First-principles data

At the r²SCAN level, complex of one Pt atom on an Al site and one Al vacancy in platinum dialuminide [Fm-3m] (remark: not checked against measurements; its lowest form is 2 × Al vacancy plus Pt interstitial) shows a pair binding energy (2 × Al vacancy and Pt interstitial, isolated defects minus complex) of 0.68 eV. At the PBEsol + Kubo-Greenwood level, Zr lattice sites left vacant at random in zirconium trialuminide [I4/mmm] (D023 phase, concentration of 48% on the Zr sublattice, or 12.0 per 100 total lattice sites, no thermal vibrations, isotropic average) (remark: not checked against measurements; a cell changed shape, which a film might not allow) shows a ρ_res of 140 μΩ-cm and a specific residual resistivity of the defects ρ0/c of 12 μΩ cm per % of sites. According to PBE0-D3(BJ)//ωB97X-D3(BJ), the electron-induced dipolar dissociation of gaseous SiF₂I into F⁻ and SiFI⁺ (remark: not checked against measurements) has a thermodynamic threshold (T = 0 K) of 10.76 eV. According to CCSD(T)//ωB97X-D3(BJ), the gas-phase dissociative ionization e⁻ + MoOCl(NH2) → MoOCl + NH2⁺ + 2 e⁻ (remark: not checked against measurements; some of this molecule's thresholds have a large triples correction; a ground state's spin is unsure) has a thermodynamic threshold (T = 0 K) of 14.81 eV. According to HSE06 on r2SCAN+rVV10 geometries, titanium-doped Hf₀.₅Zr₀.₅O₂, antipolar orthorhombic phase (Pbca), dopant concentration 6.25% of cation sites (εxx = εyy = +1% referred to the polar phase's (001) plane, this phase's own lowest-energy orientation, one SQS realization, Hf₁₅Zr₁₅Ti₂O₆₄) (remark: not checked against measurements) has a calculated E_gap (counting any defect levels) of 4.64 eV. According to ωB97M-V//PBE0-D3(BJ), gaseous CoCl2(PMe3) (remark: a ground state's spin is unsure) has a BS-doublet energy relative to the quartet state of 42.4 kJ mol⁻¹. According to one-shot HSE06 on r2SCAN+rVV10 orbitals and geometries, a free-standing (001) film of 6 cation layers cut from polar orthorhombic (Pca21) HfO2 (polar axis c, with 1 × (3 O replaced by 2 N) on each face per 26 Å² cell, faces named by its polarization as cut) (remark: not checked against measurements; the film left that phase as it relaxed, and what it became depends on the search; rough, as the bare film leaves this phase) has a reaction energy per 3 O replaced by 2 N in the bare film, consuming NH₃ and releasing H₂O (negative if favorable) of 5.268 eV. At the harmonic transition-state theory on rev-vdW-DF2 level, the bond scission of adsorbed CH₃C(N)NCH₂O that gives CH₃C(N)NCHO* and H* on copper (111) (remark: this method missed its lab check on barriers) shows a log10 kf(200 °C) in s⁻¹ of 6.6, a log10 kf(300 °C) in s⁻¹ of 7.8, a log10 kf(400 °C) in s⁻¹ of 8.6 and a log10 of the reverse reaction rate per site in s⁻¹ at unit coverages and 300 °C of 2.8.